{"compound": "Al6Ga2Co", "space_group": "Immm, orthorhombic", "system": "(001)-oriented surface, 18.7 Å film", "method": "DFT-LDA", "remark": "doubtful: it includes the strain energy of another functional's geometry", "surface formation energy [J/m^2]": 1.07}
{"compound": "MnZrP", "space_group": "Pnma, orthorhombic", "method": "DFT-LDA", "electronic density of states near the Fermi level (within about 0.4 eV) [states/eV per atom]": 0.679, "spin polarization ratio near the Fermi energy [%]": -20.55, "largest atomic spin magnetic moment [μ_B]": 1.674}
{"compound": "Na2H6PtO6", "space_group": "P-3, trigonal", "system": "Sr_Na, 16.7% Sr", "method": "r2SCAN+D3(BJ)", "a [Å]": 5.851, "unit-cell parameter c [Å]": 4.555, "average of the 6 shortest interatomic distances from the doping site [Å]": 2.459, "lattice volume change on a per-atom basis [%]": 3.469}
{"compound": "Au2VNb2", "space_group": "I4/mmm, tetragonal", "system": "Mo_V, 1 in 5", "method": "DFT (PBEsol)", "electronic density of states near the Fermi level (within about 0.4 eV) [states/eV per atom]": 0.689}
{"compound": "alumina", "space_group": "Pbcn, orthorhombic", "system": "Mo_Al, 12.5% Mo", "method": "DFT-LDA", "remark": "doubtful", "calculated largest gap near EF [eV]": 2.707, "experimental value": "undoped Al2O3 (α (corundum), R-3c): band gap = 9.0 eV (approximate value)"}
{"compound": "Si7GeSn6", "space_group": "Imm2, orthorhombic", "system": "Mg_Sn (site 6 of 6), 1 in 12", "method": "MACE-MPA-0 (machine-learned potential)", "substitution energy [eV]": 0.80}
{"compound": "GaAl4PAs4", "space_group": "Cm", "system": "(010) surface, 6.0 Å film", "method": "DFT-LDA", "remark": "doubtful: it includes the strain energy of another functional's geometry", "surface formation energy [J/m^2]": 0.97}
{"compound": "Pb6S5Se", "space_group": "P-3m1, trigonal", "method": "DD-PBE0", "calculated largest gap near EF [eV]": 0.698, "calculated highest occupied to lowest unoccupied eigenvalue gap [eV]": 0.698}
{"compound": "Pt6Cu5As", "space_group": "Immm", "system": "(001) surface, 17.6 Å film", "method": "BEEF-vdW", "work function Φ [eV]": 5.28}
{"compound": "ordered Hg0.5Zn0.5S", "space_group": "R3m, rhombohedral", "system": "Zn_Hg[0], 28-atom cell", "method": "hybrid DFT (HSE06)", "calculated largest gap near EF [eV]": 1.581, "calculated highest occupied to lowest unoccupied eigenvalue gap [eV]": 1.581}
{"compound": "Sn6Cu3AuCo2", "space_group": "P312, trigonal", "system": "Fe_Co (next to 2 Cu and 6 Sn), 1 in 6", "method": "DFT-LDA", "remark": "doubtful: it includes the strain energy of another functional's geometry", "substitution energy [eV]": 0.55}
{"compound": "mullite-type Al4Bi2O9", "system": "Ti_Bi, 1 in 4", "method": "DFT (PBEsol)", "substitution energy [eV]": -2.41}
{"compound": "ordered Hf0.5Zr0.5SSe", "space_group": "Pm, monoclinic", "system": "atomically thin sheet, 2 layers", "method": "optB88-vdW", "calculated energy gap [eV]": 0.75}
{"compound": "Ta3C2", "space_group": "R-3m, rhombohedral", "system": "Zr_Ta (6-fold site), 1 in 21", "method": "DFT (r2SCAN)", "electronic density of states near the Fermi level (within about 0.4 eV) [states/eV per atom]": 0.301}
{"compound": "ordered Cs2AuAs0.5Sb0.5", "space_group": "Amm2, orthorhombic", "method": "DD-r2SCANH", "calculated largest gap near EF [eV]": 1.927, "calculated highest occupied to lowest unoccupied eigenvalue gap [eV]": 1.927}
{"compound": "Bi2RuLiO6", "space_group": "P2_1/c, monoclinic", "system": "Bi_Li[0], 40-atom cell, from the pure elements", "method": "DFT (PBEsol)", "remark": "not the ground state", "defect formation energy [eV]": 2.80}